{"compound": "ZnScRbBr3Cl3", "space_group": "P1", "method": "DFT (LDA)", "remark": "doubtful: it includes the strain energy of another functional's geometry", "energy of mixing from RbScZnBr6 and RbScZnCl6 in the P312 structure [meV/atom]": -0.748}